Calculated properties

With r²SCAN+rVV10, we obtain for the etch step *Ti + *OH + HF(g) → *Ti-F + H2O(g) (HF turning OH into H2O) on TiN(111), with a full layer of O in the places of the next N, and H on one O in three (0.93 nm² cell) a length of the newly formed Ti-F bond in the product of 2.13 Å. With r²SCAN+rVV10, we obtain for the etch step (*O)3Ti(OH) + HF(g) → (*O)3TiF + H2O(g) (HF replacing OH; Ti in place of the reacting Si atom) on hydroxylated α-cristobalite SiO2(101) (4.9 OH/nm², single silanols) (lateral cell size: 1.63 nm²) a length of the newly formed Ti–F bond in the product of 1.76 Å. With r²SCAN+rVV10, we obtain for the etch step *TiF + HF(g) → *TiF-F + H (on 1 O) (HF splitting its H-F bond; once the site has reacted with 1 HF) on bare tetragonal SrTiO3(001), TiO2-ended (1.21 nm² cell) (remark: a surface atom is also pulled from its site) a length of the newly formed Ti-F bond in the product of 1.84 Å.